formula	symmetry	method	remark	result
Ba8PdAu4	R-3m	r2SCAN meta-GGA	-	worst-axis ρ_0λ 50.7 ×10⁻¹⁶ Ω m²
intermetallic BaSr2Al	#99	r2SCAN meta-GGA	-	formation energy -0.08 eV atom⁻¹
HfFeBC	#129	r2SCAN meta-GGA	-	size of the spin moment per iron atom with spin-orbit interaction included 1.73 Bohr magnetons
bismuth vanadium oxide (Bi4V2O11)	#14	r2SCAN meta-GGA	-	r2SCAN-calculated gap in the absence of spin-orbit effects 2.67 eV
lanthanum rhodium silicide (La3Rh2Si3)	#63	r2SCAN meta-GGA	-	La 5d orbital occupancy per atom 2.2; occupied La 5d band center relative to the Fermi level -2.27 eV; La 4f orbital occupancy per atom 0.2; occupied La 4f band center relative to the Fermi level -1.69 eV; Rh 4d orbital occupancy per atom 8.3; occupied Rh 4d band center relative to the Fermi level -2.88 eV
SrLaAsTe	#160	r2SCAN+rVV10	-	V_zz(Sr) -0.60 ×10²¹ V/m²; Sr-site field-gradient asymmetry parameter 0.00; magnitude of C_Q(Sr) 4.44 MHz; max. NQR freq. (Sr) 0.740 MHz; V_zz(La) 2.29 ×10²¹ V/m²; La-site field-gradient asymmetry parameter 0.00
scandium cobalt carbide (ScCoC2)	#129	r2SCAN meta-GGA	-	V_zz(Sc) 0.61 ×10²¹ V/m²; Sc-site field-gradient asymmetry parameter 0.00; magnitude of C_Q(Sc) 3.26 MHz; max. NQR freq. (Sc) 0.699 MHz; V_zz(Co) 1.48 ×10²¹ V/m²; Co-site field-gradient asymmetry parameter 0.00
magnesium mercury zinc fluoride (MgHgZnF6)	#163	r2SCAN shifted to the HSE06 gap	-	n(0) 1.54; high-frequency relative permittivity 2.38; n at 589 nm 1.56; Δn (long-wavelength limit) 0.006; birefringence at 589 nm 0.005; constringence 51
Al2AmSi2O8	#165	r2SCAN meta-GGA	-	average volume of aluminum atoms by Bader partitioning 3.5 Å³; average volume of americium atoms by Bader partitioning 22.6 Å³; average volume of silicon atoms by Bader partitioning 2.8 Å³; average volume of oxygen atoms by Bader partitioning 17.4 Å³
potassium samarium sulfide (KSmS2)	#166	r2SCAN+rVV10 shifted to the HSE06 gap	4f levels left out	photon energy at which the direct absorption coefficient reaches 1 μm⁻¹ 3.75 eV; calculated onset energy in excess of the band gap E_g 0.61 eV; photon energy at which the direct absorption coefficient reaches 10 μm⁻¹ 3.85 eV; α at 589 nm (direct transitions only) 0.00 per μm; limiting efficiency of a 0.5-micrometre-thick solar cell based on the direct absorption spectrum 0.3 %
potassium rhodium neptunium sulfide (K3Rh3NpS8)	#166	r2SCAN meta-GGA	-	energy separation to the next valence band of the same spin 0.31 eV
intermetallic TiWCr2	#225	r2SCAN meta-GGA	-	g(E_F) 0.87 per eV per atom
KDy(SeO4)2	#147	r2SCAN shifted to the HSE06 gap	-	n_o(589 nm) 1.64; refractive index along the c axis at 589 nm 1.67
BaGdAgS3	Cmcm	r2SCAN+rVV10	-	E_above_hull 0.0 meV per atom; E_coh 5.06 eV atom⁻¹; density ρ 5.68 g cm⁻³
RbLiSiF6	P312	r2SCAN meta-GGA	-	average volume of rubidium atoms by Bader partitioning 26.4 Å³; average volume of lithium atoms by Bader partitioning 3.0 Å³; average volume of silicon atoms by Bader partitioning 2.3 Å³; average volume of fluorine atoms by Bader partitioning 15.0 Å³
lithium tantalum oxide (Li2TaO3)	#70	r2SCAN meta-GGA	-	formation energy -2.57 eV atom⁻¹